bare W(110), C atom (bonded to H, 2 C and Ru; one of 5 alike) of intact adsorbed RuCp2, coverage 0.88 per nm² by r²SCAN ΔSCF on r²SCAN+rVV10 geometries (remark: not checked against measurements; partly dissociated, with a bond stretched by over 18%) => chemical shift of the carbon 1s binding energy relative to C with one H, 2 C and one Ru as neighbours in ruthenocene vapour, with the surface's pre-adsorption work function added -0.69 eV, initial-state part of the C 1s shift (relative to C bonded to H, 2 C and Ru in gaseous RuCp2, after adding the adsorbate-free surface's work function) 1.84 eV, final-state (screening) part of the C 1s shift (relative to C bonded to H, 2 C and Ru in gaseous RuCp2, after adding the adsorbate-free surface's work function) -2.53 eV
clean Ru(0001) surface, MoO2Cl2 adsorbed on a full inhibitor layer of trimethoxy(propyl)silane (bound by Si(nPr)(OMe)3 → SiC6H15O3* + ½ H2; 1.9 per nm²), less one molecule per cell,, A = 1.57 nm² per cell by r²SCAN+rVV10 => closest Cl···Ru contact, Cl of the molecule to Ru of the surface 2.51 Å, closest O···Ru contact, O of the molecule to Ru of the surface 2.06 Å, closest Mo···Ru contact, Mo of the molecule to Ru of the surface 2.50 Å, h(Mo) of the precursor above the uppermost heavy atom of the unperturbed layer -3.1 Å, Bader charge of the adsorbate -1.14 e